HSE06 predicts that orthorhombic nitronium hexafluoroantimonate (#65) has a calculated smallest valence-to-conduction band separation at the same k-point of 6.16 eV, a calculated band gap in the presence of spin-orbit coupling of 6.08 eV and a calculated SOC-corrected minimum direct gap of 6.16 eV.
HSE06 gives orthorhombic copper nickel cobalt oxide (CuNiCoO₄) (#74) a calculated smallest valence-to-conduction band separation at the same k-point of 1.29 eV.